Calculated properties

* wurtzite gallium nitride [P63mc, No. 186], Hg atom occupying a Ga lattice site, charge state -1: HSE06 (remark: from a small supercell, whose images affect the defect strongly) distance from Hg to N (the 4 nearest N) 2.21 Å, stretching force constant between Hg and N (the 4 nearest N) 6.5 eV/Å²
* the gas-phase ligand exchange Ru(C2H5)Cp(CO)2 + BH3 → RuHCp(CO)2 + BH2CH2CH3: ωB97M-V//ωB97X-D3(BJ) (remark: not checked against measurements; part of the path wasn't followed, so the barrier may be higher) activation enthalpy at 298 K (from separated reactants, singlet path) 71.0 kJ/mol
* MgCl2 bulk [R-3m], etch reaction MgCl2(s) + 2 CH3OH(g) → Mg(OCH3)2(g) + 2 HCl(g): rev-vdW-DF2//r²SCAN+rVV10 (remark: only r2SCAN+rVV10 has a lab check's verdict) overall reaction energy per atom removed 4.04 eV
* amorphous Al2O3 surface with an OH density of 7.2 nm⁻², reaction O-H* + Ru(tmm)(CO)3 → O-Ru(CO)3(tmm·H)* (Ru(tmm)(CO)3 = tricarbonyl(trimethylenemethane)ruthenium), slab cell with a surface area of 1.11 nm²: HSE06-D3(BJ)//r²SCAN+rVV10 (remark: r2SCAN+rVV10 missed its lab check on barriers; a lower path may exist; one patch of a glass that a learned potential made; the slab has a lower form) activation barrier (from the adsorbed state) 1.08 eV, transition-state energy (relative to the separated reactants) 0.24 eV
* polar o-phase (Pca21) HfO2 containing uncompensated O vacancies at a site concentration of 3.12%, (111) film at -2% biaxial strain, Hf32O62 cell, uniform polarization reversal with oxygen crossing the cation planes, through Pbcm: HSE06 on r²SCAN+rVV10 geometries computed band gap (at the transition state) 2.73 eV
* bare W(110), ordered monolayer of the amine C18H39N (R-NH2 → RNH2*, R = octadecyl), 4.72 molecules per nm², 1 per cell: rev-vdW-DF2 (remark: not checked against measurements) reaction energy per molecule (from the uncoated surface and the gas, negative if favourable) -2.58 eV, reaction energy per area (from the uncoated surface and the gas, negative if favourable) -12.2 eV/nm², work function of the uncoated surface 5.07 eV
* gaseous Ni(C2Me2)(CO)3, name: (2-butyne)tricarbonylnickel: ωB97M-V//ωB97X-D3(BJ) change in the cation's energy on relaxing from the neutral's geometry -0.51 eV
* aqueous Hf–N bond scission via acid hydrolysis with H3O⁺ in a Hf(OH)3-NHHf(OH)3 cluster representing the oxidized surface of hafnium nitride, hydrolysis in 1 M etchant with 3 extra explicit solvent waters: ωB97M-V/SMD//B3LYP-D4 (remark: this method missed its lab check; rough, as its top isn't a saddle; the metal has fewer neighbors than in many solids, so may react far more easily than its film; the metal may hold too few waters; ωB97M-V's barriers on metals are below measured ones; forms with a further bridge, which can be much lower, were left out) Gibbs energy barrier at 25 °C (largest rise from the reactants or any minimum reached first) 60.8 kJ/mol, log10 of the Eyring rate per bond in s⁻¹ (25 °C, 1 mol/L of etchant) 2.1
* RhAl(110)/w-AlN(0001)/RhAl(110) heterostructure under short-circuit boundary conditions, 8 cation planes thick, CsCl-type RhAl strained to fit the film, abrupt single-domain model, at the interface that the polarization points away from: r²SCAN+rVV10 (remark: not checked against measurements; the electrode is strained by up to 6.4%) areal density of contacts from the film's N to the electrode's Al 7.2 per nm², shortest length of contacts from the film's N to the electrode's Al 1.91 Å, mean length of contacts from the film's N to the electrode's Al 1.96 Å, areal density of contacts from the film's N to the electrode's Rh 4.8 per nm², shortest length of contacts from the film's N to the electrode's Rh 2.18 Å, mean length of contacts from the film's N to the electrode's Rh 2.23 Å
* unsupported 8-cation-layer (011) slab cleaved from ferroelectric o-Hf0.5Zr0.5O2 (Pca21), P ∥ c, alt. Hf/Zr planes, 1×2 cell, 1 O²⁻ per 75 Å² relocated from (−) face to (+) face: r²SCAN+rVV10 (remark: not checked against measurements) effective coordination number in cation layer 1 (counted from the polarization's positive face) 5.2, effective coordination number in cation layer 2 (counted from the polarization's positive face) 6.7, effective coordination number in cation layer 3 (counted from the polarization's positive face) 6.9, effective coordination number in cation layer 4 (counted from the polarization's positive face) 6.8, effective coordination number in cation layer 5 (counted from the polarization's positive face) 6.8, effective coordination number in cation layer 6 (counted from the polarization's positive face) 6.6
* underdense amorphous InGaZnO4 of density 5.24 g/cm³, Ga atom (bonded to 4 O at 1.80 to 1.89 Å) (the lower in coupling of 2 such), melt-quench model no. 2, without defects: r²SCAN (remark: such values missed their lab check; a learned potential made the glass; the sign means little, as η is near 1) quadrupole coupling C_Q of ⁷¹Ga -17.5 MHz, field-gradient asymmetry η 0.93
* YNiAl4 intermetallic [Cmcm, No. 63], r2SCAN-relaxed structure, a < c < b: HSE06 ballistic conductance per area (across the (001) plane) 0.496 ×10¹⁵ S/m², ballistic conductance per area (across the (100) plane) 0.544 ×10¹⁵ S/m², ballistic conductance per area (across the (010) plane) 0.313 ×10¹⁵ S/m², ballistic conductance per area (across the (110) plane) 0.531 ×10¹⁵ S/m², ballistic conductance per area (across the (101) plane) 0.535 ×10¹⁵ S/m², ballistic conductance per area (across the (011) plane) 0.466 ×10¹⁵ S/m²
* diamond cubic silicon, substitutional Mn impurity, N↑ − N↓ equivalent to 4 μB at q = -1 and 5 μB at q = -2: DD-r²SCAN (remark: from an extrapolated curve; such barriers missed their lab check, and real ones can be far lower) classical capture barrier from the configuration-coordinate curves (hole capture at charge -2) 2.19 eV
* the aqueous cleavage of the Si-O bond of SiF3-OGe(OH)3 (a cluster model of SiGe's oxide) by HF with H3O⁺, 3 further explicit waters, etchant at 1 mol/L, its parts already together, associative path: ωB97M-V/SMD//B3LYP-D4 (remark: this method missed its lab check) Gibbs energy of the reactant complex relative to the separated reactants (25 °C) 20.5 kJ/mol, Gibbs energy of the first transition state relative to the separated reactants (Si-F forms and H transfer, 25 °C) 37.9 kJ/mol, Gibbs energy of the first intermediate relative to the separated reactants (adduct, 25 °C) 9.8 kJ/mol, Gibbs energy of the second transition state relative to the separated reactants (Si-O forms, 25 °C) 29.7 kJ/mol, Gibbs energy of the second intermediate relative to the separated reactants (adduct, 25 °C) 27.2 kJ/mol, Gibbs energy of the third intermediate relative to the separated reactants (adduct, 25 °C) 10.8 kJ/mol
* a-In–Ga–Zn–O with cation ratio In:Ga:Zn = 1:1:2, Zn atom (bonded to 4 O; 3.64 Å from the defect) at interstitial H (charge -1; as a hydroxyl; nearest metals Zn at 2.3 Å, In at 2.5 Å, In at 2.8 Å, Zn at 2.8 Å and Ga at 3.1 Å): r²SCAN (remark: not checked against measurements; a learned potential made the glass; it may ionize in a larger cell; metals trap two of the electrons, and in HSE06 such forms are almost never as stable as charge +1; includes a lasting rearrangement of the glass; without the cell's charged background, about 0.2 eV higher per unit of positive charge; with the core hole its sign may differ) initial-state Zn 1s binding-energy shift (relative to its element's mean in the defect-free film) -0.16 eV, initial-state Zn 1s binding-energy shift (relative to the same atom without the defect) 0.17 eV
* dissociative attachment process e + MoHCl4 → H + MoCl4⁻ in the gas phase: B2GP-PLYP-D3(BJ)//ωB97X-D3(BJ) (remark: not checked against measurements) thermochemical threshold energy at 0 K -1.38 eV
* ferromagnetic Ni(100) with one Ni atom at a depth of 5.2 Å replaced by B: RPBE on rescaled rev-vdW-DF2 geometries (remark: the same calculation in rev-vdW-DF2 missed its lab check on pure metals) substitution energy (B taken from gaseous BH3 minus 3/2 H2, Ni returned to ferromagnetic solid Ni) -0.06 eV
* an interstitial O2 molecule in amorphous In-Zn oxide (In:Zn = 2:1), at a site beside a void where it rests at charge 0 as a triplet O2 molecule, with O bonded to no metal, and O bonded to no metal, Fermi level at the conduction band minimum, against O2 gas: r²SCAN (remark: a learned potential made the glass; not checked against measurements, and a related check on crystals missed; without dispersion; one site in one model; in a larger cell the conduction band may take its electrons) formation energy (charge -2) 0.13 eV
* CH3CH(CH3)NC(CH3)NC(CH3)CH3 on the Al/Ni-terminated (110) surface of NiAl: rev-vdW-DF2 zero-point energy change on adsorption 0.04 eV, net Bader charge on the adsorbate -1.17 e, work function change on adsorption (one adsorbate per 1.64 nm²) -0.91 eV, highest harmonic wavenumber of the adsorbate 3108 cm-1
* CO on clean Pd(111), adsorbed as the whole molecule, 0.95 per square nanometre: r²SCAN+rVV10 (remark: this method missed its lab check) adsorption energy (negative if bound) -2.35 eV
* fluorinated monoclinic HfO2(-111), with 18.3 F per nm², one impact of a neutral 25 eV Ar atom, incident along the normal, aimed at a point 0.1 Å from the highest Hf atom, on a line that passes 0.54 Å from F 1.8 Å above the top and 0.10 Å from Hf at the top, slab at 0 K, depths below the host's highest atom, negative above it: r²SCAN molecular dynamics (remark: one trajectory, not a mean) depth of the projectile (at 1.2 fs) -4.95 Å, depth of the projectile (at 7.1 fs) -4.30 Å, depth of the projectile (at 13.1 fs) -3.65 Å, depth of the projectile (at 19.7 fs) -3.02 Å, depth of the projectile (at 21.4 fs) -2.90 Å, depth of the projectile (at 30.5 fs) -2.43 Å
* wurtzite GaN containing 12.5 at.% scandium relative to total cations, unstressed, one Ga42Sc6N48 SQS, uniform polarity inversion across the flat-layer hexagonal state: r²SCAN+rVV10 spontaneous polarization (half the charge switched along c) 128.5 μC/cm², mean travel of the anions relative to the cations 1.255 Å, effective charge of an anion over its travel -2.98 e
* single Ti atom on freestanding 1H-MoSe2 monolayer with one Se vacancy in the top Se layer: HSE06+rVV10 on r²SCAN+rVV10 geometries (remark: not checked against measurements; from below, a trap on the path costs more to leave) barrier to pass through the sheet from where it lands (from above) 3.57 eV, barrier to pass through the sheet from where it lands (from below) 1.26 eV
* tetragonal (P42/nmc) HfO2 with Zr on 25% of the cation sites, stress-free, one quasi-random Hf24Zr8O64 cell: r²SCAN (remark: the same calculation in r2SCAN+rVV10 missed its lab check) energy relative to the polar Pca21 phase 69.5 meV per formula unit